Relaxed structures from a DFT study of Cl on C's site next to P on C's site in SiC (P63mc)

They can include metastable forms and reference structures, such as a clean host or a free molecule. Learned potentials proposed many of the starting structures, and made any amorphous part.

A periodic cell (C198ClPSi200, charge -1, net moment 1 μB), relaxed in HSE06:
400
Lattice="15.3638 0 0 -7.6819 13.3055 0 0 0 20.1123" pbc="T T T"
Si 6.145 0.001 -0.001
Si 7.682 7.984 -0.001
Si -3.073 10.645 -0.002
Si 0 10.644 -0.002
Si 3.075 10.644 -0.002
C 6.146 0.001 1.882
C 9.219 0.001 1.881
C -1.536 2.662 1.871
C 1.548 2.665 1.86
C 4.615 2.665 1.875
C 7.682 2.664 1.882
C 10.748 2.666 1.867
C 0.009 5.331 1.86
C 3.09 5.332 1.855
C 6.151 5.326 1.882
C 9.218 5.325 1.881
C 12.282 5.332 1.856
C -4.611 7.986 1.881
C -1.537 7.987 1.874
C 1.542 7.987 1.874
C 4.614 7.987 1.882
C 7.684 7.985 1.885
C -6.145 10.643 1.882
C -3.072 10.646 1.882
C 0.001 10.645 1.881
C 3.075 10.644 1.883
C 6.148 10.644 1.882
C -4.607 13.304 1.875
C 4.61 13.298 1.868
C 7.685 13.293 1.857
Si 0.018 1.759 2.466
Si 3.082 1.774 2.504
Si 6.146 1.775 2.51
Si 9.217 1.775 2.509
Si 12.274 1.765 2.479
Si 1.557 4.448 2.478
Si 4.613 4.438 2.506
Si 7.684 4.437 2.513
Si 10.756 4.438 2.502
Si -1.54 4.459 2.465
Si -3.072 7.101 2.504
Si 0.004 7.106 2.503
Si 3.077 7.099 2.507
Si 6.148 7.098 2.515
Si 9.22 7.098 2.514
Si -4.608 9.759 2.511
Si -1.535 9.758 2.511
Si 1.538 9.758 2.51
Si 4.611 9.759 2.514
Si 7.683 9.758 2.514
Si -6.142 12.417 2.505
Si -3.072 12.42 2.511
Si 0 12.419 2.51
Si 3.073 12.418 2.509
Si 6.148 12.419 2.504
C 0.025 1.734 4.336
C -1.558 4.478 4.335
C 1.591 4.468 4.341
C 3.08 1.774 4.381
C 6.148 1.774 4.399
C 9.216 1.775 4.399
C 12.271 1.763 4.353
C 4.622 4.437 4.398
C 7.685 4.436 4.405
C 10.752 4.437 4.397
C -3.074 7.105 4.396
C 0.003 7.105 4.379
C 3.08 7.106 4.4
C 6.148 7.098 4.407
C 9.22 7.098 4.407
C -4.607 9.759 4.401
C -1.536 9.76 4.4
C 1.537 9.761 4.398
C 4.611 9.761 4.406
C 7.683 9.759 4.407
C -6.139 12.414 4.397
C -3.072 12.419 4.402
C -0.001 12.42 4.397
C 3.072 12.418 4.4
C 6.147 12.416 4.4
Si -1.501 2.682 4.81
Si 3.075 0.01 5.017
Si 6.146 0.001 5.022
Si 9.216 0 5.02
Si 12.291 -0.001 5.015
Si 1.515 2.696 4.989
Si 4.608 2.659 5.016
Si 7.68 2.661 5.024
Si 10.753 2.663 5.014
Si -3.08 5.332 5.006
Si 0.019 5.291 4.989
Si 3.09 5.331 5.009
Si 6.15 5.322 5.027
Si 9.218 5.322 5.029
Si -4.607 7.989 5.024
Si -1.527 7.982 5.017
Si 1.534 7.985 5.018
Si 4.61 7.988 5.028
Si 7.683 7.984 5.029
Si -6.14 10.643 5.023
Si -3.07 10.646 5.024
Si 0 10.646 5.02
Si 3.071 10.644 5.025
Si 6.145 10.645 5.03
Si -7.676 13.296 5.008
Si 0.215 3.674 6.807
C 1.681 2.61 6.895
C 4.639 2.658 6.908
C 7.668 2.657 6.909
C 10.694 2.66 6.909
C 3.079 5.323 6.909
C 6.148 5.324 6.914
C 9.213 5.325 6.918
C -3.099 5.373 6.901
C 0.028 5.474 6.893
C -4.614 8.001 6.911
C -1.541 7.997 6.907
C 1.548 8.01 6.906
C 4.61 7.985 6.915
C 7.682 7.984 6.916
C -6.134 10.631 6.91
C -3.07 10.646 6.91
C -0.003 10.649 6.904
C 3.061 10.635 6.909
C 6.145 10.639 6.919
C -7.649 13.259 6.909
C -4.6 13.295 6.91
C -1.536 13.303 6.91
C 1.529 13.302 6.901
C 4.578 13.255 6.91
P 13.768 2.627 6.958
Si 1.56 0.877 7.546
Si 4.613 0.886 7.538
Si 7.678 0.883 7.542
Si 3.126 3.542 7.541
Si 6.152 3.548 7.54
Si -1.537 6.233 7.544
Si 4.614 6.212 7.542
Si 7.679 6.212 7.546
Si 10.734 6.247 7.546
Si 1.561 6.257 7.542
Si -3.072 8.879 7.545
Si 0.001 8.878 7.537
Si 3.073 8.876 7.547
Si 6.144 8.866 7.547
Si 9.219 8.869 7.545
Si -4.602 11.525 7.538
Si -1.535 11.532 7.54
Si 1.53 11.53 7.542
Si 7.704 11.493 7.547
Si 13.826 0.616 7.644
Si 10.737 0.877 7.554
Si 9.174 3.545 7.557
Si 12.054 3.684 7.64
Si 4.583 11.495 7.558
C 1.548 0.86 9.448
C 4.611 0.884 9.436
C 7.671 0.885 9.436
C 10.712 0.863 9.425
C 9.2 3.539 9.447
C 3.113 3.551 9.443
C 6.152 3.55 9.434
C -1.583 6.23 9.427
C 1.592 6.24 9.425
C 4.616 6.211 9.436
C 7.681 6.21 9.437
C 10.743 6.221 9.44
C -3.077 8.879 9.438
C -0.003 8.889 9.425
C 3.073 8.878 9.438
C 6.145 8.869 9.437
C 9.217 8.869 9.437
C -4.608 11.522 9.434
C -1.54 11.533 9.435
C 1.529 11.526 9.435
C 4.592 11.524 9.447
C 7.688 11.517 9.441
C 13.837 0.775 9.472
Cl 0.022 3.56 9.468
C 12.199 3.607 9.469
Si 12.244 0.016 10.127
Si 10.746 2.613 10.125
Si 4.647 2.653 10.066
Si 7.68 2.658 10.063
Si 3.089 5.331 10.069
Si 6.15 5.325 10.058
Si 9.213 5.313 10.06
Si 12.271 5.345 10.092
Si -4.611 7.989 10.062
Si -1.526 8.003 10.076
Si 1.527 8.009 10.079
Si 4.605 7.988 10.057
Si 7.68 7.983 10.058
Si -3.072 10.642 10.058
Si -0.002 10.648 10.057
Si 3.067 10.643 10.063
Si 6.133 10.645 10.06
Si 9.219 10.634 10.063
Si -4.586 13.278 10.066
Si -1.537 13.302 10.06
Si 1.519 13.294 10.059
Si 7.692 13.275 10.096
Si 1.756 2.541 10.151
Si 0.007 5.824 10.246
Si 13.237 2.318 10.312
C 7.667 2.656 11.949
C 6.145 5.321 11.944
C 9.213 5.327 11.946
C 4.611 7.983 11.944
C 7.681 7.982 11.944
C 10.751 7.984 11.948
C -6.144 10.642 11.948
C -3.076 10.647 11.946
C -0.006 10.643 11.947
C 3.062 10.639 11.949
C 6.147 10.637 11.946
C -1.54 13.302 11.947
C 1.563 2.646 11.973
C -1.517 2.666 12.019
C 4.615 2.656 11.951
C 10.695 2.672 11.997
C -3.076 5.327 11.967
C 0.006 5.326 12.009
C 3.075 5.324 11.951
C -1.555 7.999 11.963
C 1.551 7.999 11.963
C 4.59 13.248 11.999
C -4.604 13.297 11.952
C 1.527 13.302 11.952
C 7.684 13.296 11.968
Si 12.256 1.752 12.522
Si 0 1.77 12.587
Si 3.098 1.757 12.599
Si 6.147 1.768 12.578
Si 9.194 1.771 12.596
Si -1.535 4.431 12.589
Si 1.543 4.436 12.585
Si 4.613 4.434 12.575
Si 7.682 4.431 12.572
Si 10.737 4.434 12.59
Si -3.078 7.105 12.586
Si 0 7.127 12.569
Si 3.075 7.106 12.579
Si 6.145 7.096 12.569
Si 9.215 7.097 12.57
Si -4.608 9.755 12.575
Si -1.544 9.764 12.581
Si 1.536 9.76 12.58
Si 4.603 9.76 12.572
Si 7.68 9.754 12.57
Si -6.142 12.411 12.584
Si -3.069 12.412 12.577
Si -0.005 12.415 12.576
Si 3.059 12.4 12.594
Si 6.133 12.402 12.591
C 0.003 1.77 14.473
C 3.077 1.77 14.478
C 6.143 1.771 14.469
C 9.205 1.766 14.482
C 12.275 1.765 14.461
C -1.541 4.438 14.475
C 1.538 4.433 14.47
C 4.61 4.433 14.466
C 7.681 4.433 14.465
C 10.751 4.437 14.477
C -3.075 7.099 14.475
C -0.002 7.108 14.472
C 3.072 7.096 14.469
C 6.144 7.096 14.462
C 9.216 7.096 14.464
C -4.61 9.757 14.466
C -1.539 9.762 14.472
C 1.531 9.76 14.472
C 4.605 9.758 14.465
C 7.681 9.756 14.464
C -6.143 12.415 14.472
C -3.074 12.417 14.468
C -0.007 12.416 14.469
C 3.058 12.413 14.482
C 6.146 12.415 14.478
Si 12.282 0.003 15.082
Si 1.534 2.659 15.089
Si 4.613 2.661 15.09
Si 7.678 2.659 15.09
Si 10.753 2.653 15.083
Si 13.811 2.653 15.073
Si -0.004 5.328 15.081
Si 3.074 5.323 15.086
Si 6.147 5.322 15.082
Si 9.216 5.322 15.086
Si 12.288 5.323 15.09
Si -1.537 7.987 15.089
Si 1.533 7.987 15.087
Si 4.608 7.985 15.083
Si 7.681 7.983 15.082
Si 10.752 7.983 15.086
Si -3.074 10.644 15.088
Si -0.003 10.646 15.09
Si 3.067 10.643 15.09
Si 6.143 10.643 15.086
Si 9.218 10.641 15.085
Si -4.608 13.3 15.092
Si -1.538 13.304 15.088
Si 1.528 13.301 15.096
Si 7.681 13.302 15.089
C 6.144 0 16.974
C 1.537 2.661 16.97
C 4.61 2.662 16.972
C 7.678 2.662 16.974
C 10.75 2.661 16.972
C 13.825 2.659 16.964
C -3.075 5.324 16.974
C 0.001 5.324 16.967
C 3.075 5.323 16.969
C 6.146 5.323 16.968
C 9.215 5.324 16.97
C -1.538 7.986 16.974
C 1.538 7.986 16.972
C 4.61 7.985 16.968
C 7.681 7.983 16.969
C 10.752 7.985 16.97
C -3.074 10.645 16.973
C -0.001 10.645 16.975
C 3.071 10.642 16.975
C 6.144 10.641 16.97
C 9.218 10.642 16.97
C -7.682 13.303 16.973
C -4.609 13.304 16.974
C 1.532 13.304 16.98
C 4.606 13.302 16.972
Si 1.536 0.886 17.596
Si 4.609 0.887 17.6
Si 7.68 0.888 17.602
Si 10.753 0.887 17.597
Si 13.824 0.886 17.592
Si -0.003 3.548 17.59
Si 3.074 3.55 17.594
Si 9.216 3.549 17.596
Si 12.289 3.546 17.592
Si 6.146 3.551 17.599
Si -1.537 6.211 17.594
Si 1.537 6.211 17.593
Si 4.612 6.212 17.593
Si 7.681 6.21 17.597
Si 10.751 6.211 17.595
Si -3.075 8.871 17.599
Si 0 8.871 17.599
Si 3.074 8.87 17.599
Si 6.145 8.87 17.598
Si 9.217 8.87 17.598
Si -4.61 11.53 17.599
Si -1.537 11.531 17.601
Si 1.536 11.53 17.603
Si 4.608 11.53 17.597
Si 7.681 11.528 17.595
C 1.538 0.887 19.483
C 4.61 0.888 19.488
C 7.681 0.889 19.492
C 10.754 0.887 19.487
C 13.828 0.886 19.482
C 0.001 3.549 19.479
C 12.29 3.549 19.482
C 3.078 3.551 19.48
C 6.147 3.552 19.489
C 9.215 3.552 19.486
C -1.536 6.212 19.482
C 1.541 6.213 19.479
C 4.617 6.214 19.48
C 7.682 6.212 19.488
C 10.749 6.213 19.482
C -3.075 8.872 19.488
C 0.001 8.871 19.488
C 3.076 8.871 19.489
C 6.147 8.871 19.489
C 9.217 8.871 19.489
C -4.61 11.53 19.489
C -1.537 11.532 19.491
C 1.537 11.531 19.493
C 4.61 11.528 19.486
C 7.682 11.526 19.482
Si 3.073 0 20.106
Si 9.219 0.001 20.11
Si -1.536 2.662 20.098
Si 1.541 2.664 20.095
Si 4.611 2.664 20.106
Si 7.682 2.664 20.11
Si 10.751 2.664 20.099
Si 0.004 5.326 20.095
Si 3.082 5.328 20.094
Si 6.148 5.325 20.109
Si 9.217 5.325 20.108
Si 12.286 5.327 20.092
Si -4.611 7.985 20.108
Si -1.537 7.985 20.105
Si 1.54 7.985 20.106
Si 4.612 7.985 20.109
Si -6.146 10.643 20.109
Si 6.146 10.643 20.109
Si 4.61 13.302 20.1
Si 7.683 13.299 20.093

A periodic cell (C198ClPSi200, charge +1, net moment 1 μB), relaxed in DD-r2SCAN (15.1% exact exchange):
400
Lattice="15.3472 0 0 -7.6736 13.291 0 0 0 20.0951" pbc="T T T"
Si 6.138 0 -0.001
Si 9.209 -0.001 -0.001
Si 7.673 2.659 -0.001
Si 6.139 5.319 -0.001
Si 4.606 7.976 0
Si 7.673 7.976 0
Si 3.071 10.633 0
Si 6.14 10.632 0
Si 9.207 10.632 -0.001
C 6.138 0 1.882
C 9.208 -0.001 1.881
C 1.536 2.653 1.87
C 4.606 2.658 1.877
C 7.672 2.658 1.881
C 10.739 2.655 1.872
C 13.81 2.654 1.871
C 0.002 5.318 1.869
C 3.077 5.32 1.868
C 6.14 5.318 1.881
C 9.203 5.318 1.876
C 12.271 5.317 1.866
C -1.537 7.979 1.871
C 1.54 7.978 1.873
C 4.606 7.976 1.883
C 7.673 7.975 1.884
C 10.739 7.976 1.878
C -3.073 10.635 1.878
C 0.002 10.635 1.877
C 3.071 10.633 1.883
C 6.139 10.632 1.884
C 9.207 10.632 1.884
C -4.605 13.288 1.879
C 4.604 13.287 1.879
C 7.673 13.284 1.873
Si 0 1.763 2.49
Si 3.074 1.768 2.498
Si 6.138 1.772 2.507
Si 9.206 1.77 2.505
Si 12.272 1.768 2.497
Si -1.54 4.431 2.479
Si 1.547 4.43 2.478
Si 4.607 4.43 2.502
Si 7.671 4.43 2.506
Si 10.734 4.426 2.489
Si -3.073 7.091 2.492
Si 0.003 7.097 2.486
Si 3.071 7.09 2.504
Si 6.139 7.089 2.511
Si 9.207 7.089 2.508
Si -4.605 9.747 2.508
Si 1.536 9.748 2.505
Si 4.604 9.746 2.511
Si 7.673 9.746 2.512
Si -1.535 9.755 2.494
Si -6.139 12.403 2.507
Si -3.07 12.405 2.507
Si -0.001 12.406 2.506
Si 3.069 12.404 2.508
Si 6.138 12.403 2.508
C -0.001 1.75 4.374
C 3.077 1.766 4.382
C 6.138 1.771 4.397
C 9.203 1.769 4.395
C 12.269 1.767 4.383
C -1.55 4.437 4.36
C 1.564 4.431 4.354
C 4.61 4.428 4.393
C 7.67 4.429 4.397
C 10.723 4.42 4.374
C -3.073 7.091 4.383
C 0.003 7.1 4.366
C 3.071 7.09 4.397
C 6.139 7.088 4.403
C 9.208 7.087 4.401
C -4.604 9.746 4.401
C 1.535 9.749 4.396
C 4.604 9.746 4.403
C 7.673 9.746 4.403
C -1.536 9.764 4.378
C -6.138 12.402 4.401
C -3.07 12.406 4.398
C -0.001 12.408 4.394
C 3.067 12.404 4.399
C 6.137 12.402 4.401
Si 0.02 5.305 4.931
Si 3.071 0 5.012
Si 6.138 0 5.016
Si 9.205 -0.001 5.015
Si 12.274 -0.001 5.012
Si -1.531 2.659 4.973
Si 1.532 2.657 4.973
Si 4.605 2.656 5.011
Si 7.67 2.656 5.015
Si 10.736 2.651 5.004
Si 3.08 5.316 5.002
Si 6.139 5.315 5.017
Si 9.201 5.313 5.011
Si 12.251 5.304 4.956
Si -4.604 7.975 5.017
Si -1.533 7.998 4.966
Si 1.535 7.978 5.011
Si 4.604 7.975 5.022
Si 7.673 7.974 5.021
Si -6.139 10.631 5.02
Si -3.07 10.636 5.014
Si 0.001 10.639 5.009
Si 3.068 10.632 5.019
Si 6.137 10.63 5.021
Si 7.673 13.284 5.011
C 12.248 5.294 6.841
C 0.032 5.361 6.821
C -1.535 8.008 6.848
C -0.001 0.003 6.912
C 6.138 0.001 6.903
C 9.203 -0.001 6.902
C 1.584 2.63 6.88
C 13.761 2.63 6.884
C 4.609 2.656 6.902
C 7.669 2.655 6.902
C 10.728 2.652 6.897
Si 0.001 3.537 6.903
C 3.076 5.31 6.894
C 6.139 5.314 6.903
C 9.203 5.311 6.901
C -4.6 7.972 6.912
C 1.537 7.98 6.902
C 4.603 7.974 6.909
C 7.675 7.973 6.908
C -6.138 10.631 6.908
C -3.068 10.636 6.901
C -0.002 10.641 6.893
C 3.067 10.633 6.905
C 6.139 10.632 6.908
C -4.601 13.288 6.904
C 4.598 13.286 6.904
Si -1.539 6.208 7.244
Si 1.544 0.877 7.523
Si 4.607 0.884 7.53
Si 7.67 0.884 7.532
Si 10.733 0.878 7.527
Si 13.8 0.874 7.522
Si 3.083 3.542 7.52
Si 6.14 3.544 7.528
Si 9.196 3.54 7.526
Si 12.253 3.53 7.506
Si 1.556 6.212 7.521
Si 4.61 6.203 7.533
Si 7.669 6.202 7.531
Si 10.731 6.197 7.521
Si -3.068 8.871 7.534
Si 0.006 8.876 7.521
Si 3.071 8.866 7.544
Si 6.139 8.859 7.536
Si 9.208 8.859 7.536
Si -4.602 11.516 7.529
Si -1.534 11.522 7.532
Si 1.533 11.52 7.531
Si 4.601 11.512 7.53
Si 7.673 11.514 7.534
C 1.547 0.858 9.429
C 4.607 0.884 9.427
C 7.67 0.886 9.426
C 10.727 0.863 9.425
C 13.797 0.851 9.427
Cl 0.002 3.524 9.426
C 3.095 3.541 9.429
C 6.144 3.546 9.424
C 9.187 3.54 9.424
C 12.211 3.486 9.427
P -1.583 6.152 9.382
C 1.669 6.229 9.393
C 4.627 6.202 9.426
C 7.661 6.204 9.424
C 10.69 6.193 9.425
C -3.077 8.902 9.433
C 0.02 8.928 9.41
C 3.078 8.88 9.432
C 6.143 8.861 9.427
C 9.211 8.858 9.427
C -4.609 11.519 9.423
C -1.537 11.531 9.426
C 1.541 11.529 9.424
C 4.605 11.509 9.423
C 7.674 11.516 9.427
Si 7.673 7.975 10.049
Si 6.139 10.626 10.05
Si 9.21 10.627 10.05
Si 6.141 0 10.053
Si 4.642 2.648 10.057
Si 10.671 2.608 10.059
Si 7.663 2.651 10.052
Si 3.12 5.322 10.062
Si 6.142 5.32 10.052
Si 9.162 5.314 10.053
Si -4.6 7.983 10.055
Si 1.525 8.009 10.092
Si 4.604 7.981 10.05
Si -1.497 8.157 10.148
Si 3.071 10.634 10.052
Si -3.077 10.657 10.053
Si 0.011 10.671 10.051
Si -4.579 13.261 10.055
Si 1.522 13.282 10.052
Si 4.573 13.25 10.055
Si 7.675 13.27 10.064
Si 1.794 2.503 10.163
Si 13.552 2.492 10.162
Si 12.047 5.185 10.158
Si 0.217 5.999 10.442
C 6.139 0.003 11.937
C 9.204 0 11.937
C 10.726 2.649 11.944
C 4.611 2.657 11.94
C 7.67 2.657 11.936
C 3.077 5.319 11.944
C 6.141 5.315 11.935
C 9.2 5.311 11.938
C 4.618 7.976 11.934
C 7.677 7.974 11.932
C 10.74 7.972 11.934
C -6.137 10.631 11.932
C -3.071 10.646 11.938
C 0.003 10.641 11.941
C 3.077 10.649 11.935
C 6.141 10.633 11.933
C -4.599 13.287 11.938
C 4.599 13.288 11.937
C 7.674 13.286 11.938
C 1.557 2.641 11.965
C 13.793 2.642 11.959
C 12.25 5.297 11.988
C -1.561 8.022 11.999
C 1.593 8.021 11.982
C 0.028 5.27 12.083
Si 0.003 1.755 12.578
Si 3.102 1.751 12.597
Si 6.144 1.769 12.573
Si 9.192 1.763 12.576
Si 12.243 1.75 12.598
Si -1.536 4.422 12.594
Si 1.567 4.419 12.616
Si 4.613 4.432 12.574
Si 7.666 4.428 12.571
Si 10.71 4.414 12.607
Si -3.08 7.105 12.585
Si 0.019 7.142 12.552
Si 3.089 7.107 12.584
Si 6.144 7.09 12.563
Si 9.205 7.088 12.565
Si -4.6 9.748 12.566
Si 4.603 9.747 12.564
Si 7.675 9.745 12.563
Si -1.541 9.779 12.602
Si 1.554 9.77 12.587
Si -6.134 12.396 12.569
Si -3.065 12.406 12.572
Si -0.001 12.408 12.571
Si 3.064 12.404 12.57
Si 6.135 12.397 12.569
C 0.001 1.774 14.455
C 3.076 1.768 14.469
C 6.139 1.772 14.458
C 9.204 1.771 14.46
C 12.272 1.77 14.468
C -1.539 4.428 14.467
C 1.552 4.423 14.484
C 4.609 4.429 14.459
C 7.672 4.429 14.457
C 10.732 4.424 14.477
C -3.069 7.087 14.465
C 0.003 7.11 14.464
C 3.075 7.087 14.468
C 6.141 7.089 14.452
C 9.209 7.087 14.453
C -4.602 9.747 14.454
C 4.604 9.748 14.453
C 7.674 9.747 14.451
C -1.534 9.763 14.477
C 1.535 9.762 14.47
C -6.138 12.405 14.454
C -3.069 12.408 14.458
C -0.001 12.41 14.459
C 3.069 12.408 14.457
C 6.138 12.406 14.454
Si 6.14 0.001 15.081
Si 9.206 -0.001 15.082
Si -1.536 2.659 15.085
Si 1.54 2.656 15.091
Si 4.611 2.66 15.085
Si 7.671 2.659 15.081
Si 10.734 2.654 15.092
Si 0.005 5.331 15.073
Si 3.08 5.319 15.092
Si 6.141 5.319 15.078
Si 9.2 5.318 15.085
Si 12.273 5.317 15.087
Si -4.605 7.976 15.079
Si -1.529 7.982 15.083
Si 1.536 7.983 15.081
Si 4.607 7.976 15.079
Si 7.674 7.975 15.075
Si -6.138 10.63 15.075
Si -3.071 10.637 15.085
Si 0.003 10.642 15.091
Si 3.071 10.636 15.082
Si 6.139 10.63 15.075
Si -4.602 13.286 15.084
Si 4.602 13.286 15.084
Si 7.674 13.288 15.077
C 0 -0.001 16.956
C 6.139 0.001 16.961
C 9.208 0 16.961
C -1.535 2.657 16.96
C 1.536 2.655 16.964
C 4.606 2.659 16.962
C 7.673 2.659 16.96
C 10.741 2.656 16.965
C 0.001 5.319 16.956
C 3.074 5.318 16.967
C 6.14 5.318 16.958
C 9.205 5.318 16.962
C 12.276 5.317 16.962
C -4.606 7.976 16.958
C -1.537 7.979 16.963
C 1.539 7.979 16.963
C 4.608 7.977 16.959
C 7.674 7.976 16.956
C -6.139 10.633 16.956
C -3.072 10.636 16.963
C 0.001 10.637 16.967
C 3.073 10.636 16.962
C 6.14 10.633 16.956
C -4.604 13.29 16.961
C 4.605 13.29 16.961
Si 1.535 0.883 17.588
Si 4.605 0.886 17.589
Si 7.673 0.886 17.589
Si 10.742 0.883 17.59
Si 13.813 0.884 17.586
Si 0.001 3.547 17.584
Si 3.071 3.545 17.589
Si 6.14 3.547 17.588
Si 9.206 3.545 17.589
Si 12.277 3.544 17.587
Si -1.534 6.205 17.584
Si 1.537 6.206 17.585
Si 4.608 6.206 17.588
Si 7.672 6.205 17.588
Si 10.74 6.205 17.586
Si -3.071 8.862 17.587
Si 0.002 8.863 17.588
Si 3.073 8.863 17.588
Si 6.14 8.862 17.587
Si 9.207 8.861 17.586
Si -4.606 11.518 17.589
Si -1.535 11.52 17.59
Si 1.537 11.52 17.59
Si 4.606 11.517 17.589
Si 7.674 11.517 17.584
C 1.534 0.883 19.472
C 4.603 0.886 19.475
C 7.673 0.886 19.476
C 10.743 0.884 19.474
C 13.813 0.883 19.471
C 0 3.544 19.469
C 3.07 3.544 19.473
C 6.139 3.546 19.474
C 9.207 3.545 19.474
C 12.277 3.543 19.471
C -1.536 6.203 19.469
C 1.536 6.204 19.47
C 4.608 6.206 19.473
C 7.672 6.205 19.474
C 10.739 6.205 19.471
C -3.072 8.862 19.473
C 0.001 8.862 19.474
C 3.073 8.863 19.474
C 6.14 8.862 19.475
C 9.206 8.862 19.473
C -4.607 11.518 19.474
C -1.536 11.52 19.476
C 1.537 11.52 19.476
C 4.606 11.518 19.475
C 7.673 11.516 19.471
Si 1.535 2.656 20.086
Si 4.605 2.659 20.091
Si 10.741 2.656 20.088
Si 13.812 2.656 20.086
Si 0.001 5.318 20.083
Si 3.074 5.32 20.085
Si 9.205 5.319 20.09
Si 12.274 5.318 20.082
Si -1.536 7.977 20.086
Si 1.538 7.977 20.088
Si 10.74 7.976 20.091
Si -3.072 10.634 20.092
Si 0.001 10.634 20.091
Si -4.605 13.289 20.092
Si 4.605 13.288 20.092
Si 7.673 13.286 20.089
